Calculated properties

[r2SCAN+rVV10] Ba3ZrS5 (I4/mcm), (110) surface, ending in half a plane of Ba2S2 over BaS2, from the bulk band edges: electron affinity (EA) = 2.8 eV